| Formula | Space group | Case | Theory | Remark | Result |
|---|---|---|---|---|---|
| LiHgAsO4 | Pnma | - | optB86b-vdW | - | D_calc 6.25 g/cm3; energy relative to competing phases 35 meV/atom |
| NaAu9Zn3(001) surface | C2/m | - | r²SCAN | - | adsorption energy of the undissociated H2 molecule with the r²SCAN meta-GGA -0.07 eV |
| ordered Ba0.5Sr0.5CoO3 | P-6m2 | - | r²SCAN | - | modulus of rigidity 23 GPa; E-modulus 65 GPa |
| LaMg5Ir2 | Immm | - | r²SCAN | - | ΔEf -0.42 eV/atom |
| Cs4PrSc3P8S28 | C2 | - | HSEsol | - | mean atomic volume 26.7 Å3/atom |
| Ru5ZnSi4(001) surface | P4/mmm | - | r²SCAN | on the Ru side of (001), next to Ru | N2 dissociation barrier relative to the adsorbed molecule at the r2SCAN level 1.86 eV; ΔE‡_diss from N2(g) (r²SCAN) 0.68 eV; energy of dissociatively adsorbed N2 with adjacent fragments, using the r²SCAN functional 0.15 eV; transition-state energy ETS for dissociative adsorption of N2 (r²SCAN) 0.679 eV |
| YCu4Zn2 | I4/mmm | - | GGA-PBEsol | - | D_calc 7.94 g/cm3; energy relative to competing phases 14 meV/atom; total density of states (TDOS) at EF 0.46 per eV per atom |
| Ba6Ag5 | C2/m | - | r²SCAN | - | D_calc 5.25 g/cm3; atomization energy per atom 2.65 eV/atom; total density of states (TDOS) at EF 0.79 per eV per atom |
| V3GeC | Cmcm | - | r²SCAN | - | mean atomic volume 11.9 Å3/atom |
| ZrTi2S | P42/n | - | r²SCAN | - | mean atomic volume 16.4 Å3/atom |
| NaCuO2 | C2/m | V(O) (q = 0) defect | r2SCAN with the RPA's correction | - | O vacancy formation energy with RPA correction 2.19 eV |
| L12 DyAl3 | - | - | r²SCAN | - | mean atomic volume 18.9 Å3/atom |
| ZrMoN2 | Pnma | - | r²SCAN | - | mean atomic volume 11.0 Å3/atom |
| Nb3B2 | P4/mbm | - | GGA-PBEsol | - | bulk modulus 253 GPa |
| BaHf(BO3)2 | R-3c | (01-18) surface | r²SCAN | - | surface energy per unit area 0.81 J m⁻² |
| AlGePo | R-3m | - | r²SCAN | - | mean atomic volume 30.6 Å3/atom |
| Th5Si4 | P41212 | - | r²SCAN | - | average formation energy E_f for a vacancy set 1.42 eV |
| Pt3Te8(10-11) surface | R-3 | slab: large | RPBE | relaxed again to a volume 8% larger than its try's | RPBE ΔE_ads(*H) 0.01 eV; RPBE ΔE_ads(*O) 1.75 eV; RPBE adsorption energy of H relative to that of O -1.74 eV |
| DyHI2 | P63/mmc | - | r2SCAN+rVV10 | - | mean atomic volume 26.5 Å3/atom |
| In8(BF6)(AsF6)7 | R-3 | - | HSE | - | computed bandgap energy 0.00 eV |
| Sc5S2(100) surface | C2/c | - | r²SCAN | on (100), with the saddle 0.15 eV below the gas | ΔE‡_diss from H2(g) (r²SCAN) 0 eV |
| In36TcTe17Se18 | P3m1 | - | r2SCAN+rVV10 | - | mean atomic volume 31.7 Å3/atom |
| Ge2AsTe6 | C2/c | S(i) defect | r2SCAN+rVV10 | with one Te atom pushed out of its site, with the framework broken | E_bind (single S interstitial) -0.25 eV |
| K2NiO2 | I4/mmm | - | r2SCAN+U | - | site magnetic moment (max.) 1.36 μB; volume magnetization μ0M 0.00 T; ferromagnetic stabilization energy relative to the lowest competing magnetic order -6 meV per magnetic atom |